Simulation summary

At the PBEsol level, Sc2CoSiGe [No. 12] shows a transverse speed of sound in a polycrystal of 3.929 km/s and an elastic Debye temperature of 514.5 K.

According to r2SCAN, Mg3Zn2SSe4 [C2] has a transverse speed of sound in a polycrystal of 2.415 km/s and an elastic Debye temperature of 279.3 K.

At the PET-OMat-S (machine-learned potential) level, ScPdCuNi3 [No. 160] shows a transverse speed of sound in a polycrystal of 2.934 km/s and an elastic Debye temperature of 413.8 K.

According to PET-OMAD-S (machine-learned potential), Pb3Sn3S4TeSe [No. 8] has a transverse speed of sound in a polycrystal of 1.910 km/s and an elastic Debye temperature of 213.3 K.

According to PBEsol, Sr2AgZn [No. 38] has a transverse speed of sound in a polycrystal of 1.671 km/s and an elastic Debye temperature of 178.3 K.

At the SevenNet-0 (machine-learned potential) level, Y5BiSc2O12 [No. 1] shows a transverse speed of sound in a polycrystal of 3.177 km/s and an elastic Debye temperature of 432.4 K.

At the r2SCAN level, FeCo2Ni2 [No. 166] shows a transverse speed of sound in a polycrystal of 3.218 km/s and an elastic Debye temperature of 484.2 K.

According to PET-OMAD-S (machine-learned potential), PtCuAg4 [No. 12] has a transverse speed of sound in a polycrystal of 1.851 km/s and an elastic Debye temperature of 249.1 K.